Calculated properties

1. OH-terminated a-InGaZnO$_4$ (rearranged) after substitution of F for 6.9 OH per nm², reaction OH(surface) + 1/2 F2(g) → F(surface) + 1/2 O2(g) + 1/2 H2(g), in-plane supercell area: 1.16 nm2: rev-vdW-DF2//r²SCAN+rVV10 (remark: not checked against measurements; one patch of a glass that a learned potential made) integral reaction energy at this coverage, averaged from zero coverage -0.39 eV
2. aqueous cleavage of the Si-O bond of Si(OH)2-O in the ring Si(OH)2O(Si(OH)2O) (a cluster model of strained SiO2) by HF, 3 extra explicit H2O, [etchant] = 1 M, associative pathway: LC-ωPBE-D3(BJ)/SMD//B3LYP-D4 (remark: this method missed its lab check; in ωB97M-V/SMD it lies below a neighboring minimum, so is no barrier from that side) ΔG(TS2, Si–O cleavage + H transfer) vs. separated reactants at 25 °C -26.0 kJ/mol
3. TiO$_2$ (rutile phase, 8-f.u. supercell, 1 Ti replaced with Zr), (101) epi layer, fully strained to SnO$_2$, sp. gr. P1, ideal rutile a, b, c axes, single domain at 0 K, fixed-strain boundary conditions: LDA (remark: the same calculation in r2SCAN+rVV10 missed its lab check; for one orientation of the dopants; the cell is polar, so this may be a frozen ferroelectric's response; r2SCAN+rVV10 missed a lab check of how strain shifts anatase's soft mode; undoped rutile TiO2 comes out much too soft) induced out-of-plane polarisation at a field of 1 MV/cm, in the softer sense 11.75 μC/cm2, energy density ∫E dP on charging to 1 MV/cm in the softer of the two out-of-plane directions 5.87 J/cm³
4. the reaction CH3CNCH3* → CH3NCCH2* + H* on Ru(10-11): RPBE//rev-vdW-DF2 (remark: not checked against measurements) energy of reaction with all species adsorbed separately -0.13 eV
5. reaction Mo((CH3)3CN)2(NH2)* → Mo((CH3)3CN)2(NH)* + H* on Mo/N-terminated β-Mo2N(001): r²SCAN+rVV10//rev-vdW-DF2 (remark: this method puts whole depositions too far uphill; the program warned about an electronic state) energy of reaction with all species adsorbed separately -0.10 eV
6. (001)-oriented Si with an otherwise Cl-saturated 2×1 surface reconstruction, reaction BCl3(g) → BCl2* + Cl* (dissociative adsorption) at the two atoms of one dimer (bare Si and bare Si), computational cell spanning 2.36 nm^2: r²SCAN+rVV10 product bond length r(B–Si) for the newly formed bond 2.02 angstrom, product bond length r(Cl–Si) for the newly formed bond 2.06 angstrom
7. amorphous In-Ga-Zn oxide (In:Ga:Zn = 2:1:1), O atom (bonded to 1 In and 2 Ga at 1.80 to 2.27 Å), defect-free, quenched sample 5: LAK on r²SCAN geometries (remark: such values missed their lab check; a learned potential made the glass; the sign means little, as η is near 1) C_Q (e²qQ/h) of ¹⁷O 3.34 MHz
8. gaseous W(NHSi(NH2)3)F5: ωB97X-D3(BJ) dipole moment 5.61 D
9. a-In–Ga–Zn–O with cation ratio In:Ga:Zn = 3:1:1, In atom (bonded to 6 O; to 7 O without the defect; 3.92 Å from the defect) at an O vacancy (charge +2; the missing O was bonded to 2 In and 2 Zn; nearest metals In at 2.0 Å, Zn at 2.3 Å, Zn at 2.3 Å, In at 3.0 Å and Zn at 3.4 Å): HSE06 on r²SCAN geometries (remark: such values missed their lab check, which had only other elements; a learned potential made the glass; includes a lasting rearrangement of the glass) ¹¹⁵In nuclear quadrupole coupling constant (C_Q) 352 MHz
10. SiOCH model surface of methylated a-SiO$_2$ (2.8 Si-CH$_3$/nm², 1.4 OH/nm²), reaction O-[C4H12NSi]* + MoCl5 → O-MoCl4* + [C4H12NSi]Cl at a full inhibitor layer of bis(dimethylamino)dimethylsilane (bound by SiMe2(NMe2)2 + H* → SiC4H12N* + C2H7N; 0.7 per nm²), 1.45 nm² surface unit cell, gas-phase pressure of 10 Pa: transition-state theory on optB88-vdW//r²SCAN+rVV10 (remark: not checked against measurements; one patch of a glass that a learned potential made; the adsorbed precursor is ionized, so this holds only at about one per cell; the slab may have a lower form; with estimated vibrations) log₁₀ of the net reaction rate per surface site (s⁻¹) at 250 °C, side reactions ignored -18.1, log₁₀ of the net reaction rate per surface site (s⁻¹) at 400 °C, side reactions ignored -14.3, log₁₀ of the net reaction rate per surface site (s⁻¹) at 550 °C, side reactions ignored -11.8
11. gaseous SiF3(OEt), name: ethoxytrifluorosilane: CCSD(T)//ωB97X-D3(BJ) (remark: not checked against measurements) vertical ionization potential 11.99 eV, adiabatic ionization energy 11.02 eV
12. clean (001) surface of C54-phase TiSi$_2$ compared with an amorphous SiO$_2$ surface bearing 4.1 OH/nm², initial uptake of tricarbonyl(trimethylenemethane)ruthenium with no inhibitor, partial pressure of the precursor: 10 Pa: transition-state theory on rev-vdW-DF2//r²SCAN+rVV10 (no better than guessing on published processes) (remark: this method missed its lab check on sticking probabilities; first steps on ideal surfaces, not a film's selectivity; one patch of a glass that a learned potential made; the limits are for a further step that takes 1 s or no time; the reference surface relaxed to a lower form; the slab has a lower form; this approach missed its lab check on selectivity; uptake on TiSi2(001) may be too high) lower limit of log10 of the uptake rate on TiSi$_2$(001) over that on SiO$_2$ at 250 °C 7.9, lower limit of log10 of the uptake rate on TiSi$_2$(001) over that on SiO$_2$ at 350 °C 7.5, upper bound on log10(r_TiSi$_2$(001)/r_SiO$_2$) at 250 °C 10.3, upper bound on log10(r_TiSi$_2$(001)/r_SiO$_2$) at 350 °C 11.6